Simulation summary

* indium phosphide, vanadium at the indium position, neutral defect with 2 unpaired electrons, concentration 1 × 10²⁰ cm⁻³, T = 300 K, RTA: PBEsol (partly with r2SCAN force constants) + T-matrix and Boltzmann transport (remark: the same calculation in r2SCAN missed its lab check; leaves out scattering by the defect's spin or reorientation) frequency below which phonons carry 50% of the heat 1.2 THz, cutoff phonon mean free path for 50% accumulation of κ_lat 520 nm
* ZnInGaO4 (R3m), Na on Ga's site, ordered model, charge -2, no free-carrier scattering, 1e20 defects/cm³, 300 K, relaxation-time approximation: PBEsol (partly with r2SCAN force constants) + T-matrix and Boltzmann transport (remark: the same calculation in r2SCAN missed its lab check on dopants that give free carriers; the defect's scattering is probably a little low; the real, disordered material conducts heat much less well) frequency below which phonons carry 50% of the heat 1.4 THz, cutoff phonon mean free path for 50% accumulation of κ_lat 210 nm